formula, space group, system, theory, remark, result
Ca3Cu4, R-3, "neutral Ca interstitial, 28-atom cell", hybrid DFT (HSE06), "doubtful: the cell, or its vacuum, may be too small for this result", DOS near EF (about ±0.4 eV) 0.416 states/eV per atom
rhombohedral CoAg, "R-3m, no. 166", -, DFT-PBEsol, -, DOS near EF (about ±0.4 eV) 1.121 states/eV per atom; spin polarization near the Fermi level -74.48 %; highest spin magnetic moment among all atomic sites 1.766 μ_B
rhombohedral Ni3InSnSe2, "R-3m, no. 166", "neutral native selenium interstitial, 28-atom simulation cell", HISS, -, DOS near EF (about ±0.4 eV) 0.264 states/eV per atom
tetragonal HfRuGa5, "P4/mmm, no. 123", "titanium on the hafnium site, site fraction 1/4", DFT (r2SCAN), -, DOS near EF (about ±0.4 eV) 0.354 states/eV per atom